- Si(111):H with one H per top Si, etch step (*Si)SiH(OH)2 + HF(g) + H2O(g) → *SiH + H2O(g) + SiHF(OH)2(g) (HF breaking the last Si-Si back bond, with H2O as the proton's relay), 1.15 nm² cell: r²SCAN+rVV10 zero-point correction to the activation barrier (from the adsorbed state) -0.05 eV, zero-point correction to the transition-state energy (relative to the separated reactants) 0.16 eV, zero-point correction to the co-adsorption energy of both molecules before reaction 0.21 eV, zero-point correction to the reaction energy (from the separated reactants to the separated products) 0.01 eV